Si(100)-(2×1), with one F on each dimer atom, Ru atom (in O2Ru; bonded to 2 O, and to 2 Si of the surface) of reacted RuO4 (split into O2Ru (on Si) and 2 × O (on Si)), coverage 0.85 per nm² by r²SCAN ΔSCF on r²SCAN+rVV10 geometries (remark: not checked against measurements; other products may be lower; less sure for a transition metal in a compound) -> initial-state term of ΔEB(Ru 3d5/2) relative to Ru attached to 4 O in RuO₄ gas -3.49 eV